Computed values

## ordered Mg0.5Cd0.5Se(11-20) surface (R3m, rhombohedral), 6.4 Å thick film
hybrid DFT (HSE06) results
ionization potential: 6.42 eV